Computed values

DFT (r2SCAN) gives BaSe2Mo2O11 [#36] (+1.5% (010) biaxial strain) an electron band mass of 2.23 m₀.
mBEEF gives MgSnBi2 [#122] (at 6 GPa) an average volume per atom of 32.9 Å³/atom.
HSE12 predicts that Au6In5Bi [#155] has a density of electronic states g(E) within roughly 0.4 eV on either side of the Fermi level of 0.297 states/eV per atom.
DFT (PBEsol) gives Nb2Ru3IrCo2 [#25] a density of electronic states g(E) within roughly 0.2 eV on either side of the Fermi level of 0.972 states/eV per atom.
hybrid DFT (HSE06) gives Fe4CoNi3 [P4/mmm] a calculated electronic band gap of 0.00 eV.
DFT (r2SCAN) gives TiTaCo4Ni2 [#25] (in the TiTaCo4Pt2 lattice) (remark: doubtful) a calculated electronic band gap of 0.00 eV.
hybrid DFT (HSE06) predicts that CoRu2Sb [#225] (+2% (111) biaxial strain) has a calculated electronic band gap of 0.00 eV.
DFT (PBEsol) predicts that PtPdGeSi [Pm] (-1% uniaxial strain along [001]) has a calculated electronic band gap of 0.00 eV.